DFT results

| Formula | Space group | Method | Result | measured |
|---|---|---|---|---|
| V2MoCr | R-3m | r2SCAN | absorptive part of the interband relative permittivity at 3 eV 27; absorptive part of the interband relative permittivity at 5 eV 12 | - |
| FeRuRh4 | Pmmm | r2SCAN | plasma frequency ω_p 3.46 eV; root-mean-square Fermi velocity 2.49 ×10⁵ m/s; interconnect figure of merit ρλ 11.4 ×10⁻¹⁶ Ω m²; minimum unscreened plasma frequency 3.16 eV; Drude plasma energy (maximum over directions) 3.87 eV; ρλ along the most favorable axis 10.1 ×10⁻¹⁶ Ω m² | - |
| La10Sn3Sb3 | P-62m | r2SCAN | plasma frequency ω_p 1.88 eV; root-mean-square Fermi velocity 2.71 ×10⁵ m/s; interconnect figure of merit ρλ 46.6 ×10⁻¹⁶ Ω m²; minimum unscreened plasma frequency 1.61 eV; Drude plasma energy (maximum over directions) 2.32 eV; ρλ along the most favorable axis 35.4 ×10⁻¹⁶ Ω m² | - |
| C12H8AgN3O5 | P-1 | r2SCAN+rVV10 | formation energy -0.16 eV/atom | - |
| C5H5CuN3O6 | C2/c | HSE06 | maximum magnitude of the atomic-sphere moment μ(Cu) 0.75 μB | - |
| Mn4B3 | Pnma | r2SCAN | magnetization M 0.00 Bohr magnetons per atom | - |
| ZrIn2Al | I4/mmm | r2SCAN | incompressibility 93 GPa | - |
| Ge3Si2O(PO4)6 | P-31c | r2SCAN | electron density-of-states effective mass 0.66 m₀; N_C (300 K) 1.4e+19 cm⁻³; splitting between the lowest and second-lowest conduction bands 0.35 eV; effective mass (holes) 6.3 m₀; DOS effective mass m*_DOS (holes) 9.6 m₀; N_v at 300 K 7.4e+20 cm⁻³ | - |
| CaAgP3O9 | P-1 | r2SCAN+SOC | VB spin splitting 0.00 meV; spin-splitting coefficient α_VB 0.00 eV Å; spin-orbit-induced spin splitting in the conduction band 0.00 meV; linear spin-splitting coefficient of the conduction band 0.00 eV Å | - |
| WCrB | Pnma | r2SCAN | real dielectric function ε_1(633 nm) 1.7; ε_2 at 633 nm 21 | - |
| Fe4CoIr | C2/m | r2SCAN | Fe 3d electron count per atom (filled states) 6.7; DOS-weighted average of E − E_F over occupied Fe 3d states -3.10 eV; Co 3d electron count per atom (filled states) 7.7; DOS-weighted average of E − E_F over occupied Co 3d states -2.82 eV; Ir 5d electron count per atom (filled states) 8.1; DOS-weighted average of E − E_F over occupied Ir 5d states -3.52 eV | - |
| EuUO3 | Pnma | HSE06 | calculated direct band gap 2.09 eV | - |
| TlCoCl3 | Pbca | r2SCAN+U shifted to the HSE06 gap | direct absorption onset at α = 1 μm⁻¹ 4.29 eV; calculated E_onset − E_g 0.13 eV; direct absorption onset at α = 10 μm⁻¹ 4.95 eV; direct-transition absorption coefficient α(589 nm) 0.00 per μm; η_max of an ideal 0.5 μm thick solar cell (direct transitions only) 0.0 % | - |
| Hf2Ru5B2Sb | P4/mbm | r2SCAN | average Bader volume of Hf 12.4 Å^3; average Bader volume of Ru 16.1 Å^3; average Bader volume of B 7.8 Å^3; average Bader volume of Sb 16.3 Å^3 | - |
| CeMg4N4 | C2/m | r2SCAN | formation energy -1.01 eV/atom | - |
| Rb3Li2F6 | Fmmm | r2SCAN | electric field gradient V_zz at Li -0.03 ×10²¹ V/m² | - |
| Mg6PdGa | I4/mmm | r2SCAN | spectral extent of optical hyperbolicity 0.00 eV; ⟨ε_2^inter⟩ (800–2500 nm) 57 | - |
| Ba2Au2In | Cmmm | r2SCAN | Ba 5p electron count per atom (filled states) 6.0; DOS-weighted average of E − E_F over occupied Ba 5p states -14.03 eV; Au 5d electron count per atom (filled states) 9.8; DOS-weighted average of E − E_F over occupied Au 5d states -4.61 eV; In 5s electron count per atom (filled states) 1.7; DOS-weighted average of E − E_F over occupied In 5s states -5.10 eV | - |
| LaGaN | Cmcm | r2SCAN | average volume per atom 18.3 A^3/atom | - |
| Sc5ZrPt4 | P4/mmm | r2SCAN | plasma frequency ω_p 5.19 eV; root-mean-square Fermi velocity 5.60 ×10⁵ m/s; interconnect figure of merit ρλ 11.2 ×10⁻¹⁶ Ω m²; minimum unscreened plasma frequency 3.00 eV; Drude plasma energy (maximum over directions) 5.99 eV; ρλ along the most favorable axis 8.79 ×10⁻¹⁶ Ω m² | - |
| BaAs2Te4 | Fdd2 | HSE06 | calculated band-gap energy 0.83 eV | - |
| C14H18N2O5Zn | C2/c | r2SCAN+rVV10 | N 2p electron count per atom (filled states) 3.6; N 2p-band center vs. VBM (occupied states) -5.07 eV; H 1s electron count per atom (filled states) 0.7; H 1s-band center vs. VBM (occupied states) -6.07 eV; Zn 3d electron count per atom (filled states) 10; Zn 3d-band center vs. VBM (occupied states) -4.81 eV | - |
| galena (PbS) | - | r2SCAN+rVV10 | C11 149 GPa; C12 16.7 GPa; C44 20.0 GPa | C11 = 127 GPa (rock salt, 300 K), C12 = 29.8 GPa (300 K), C44 = 25 GPa (single crystal) |
| PdC6N2H18Cl2 | C2/m | r2SCAN+rVV10 | mean Bader charge on nitrogen atoms -1.06 e; mean Bader charge on hydrogen atoms 0.11 e; mean Bader charge on palladium atoms 0.71 e; mean Bader charge on carbon atoms 0.11 e; mean Bader charge on chlorine atoms -0.59 e | - |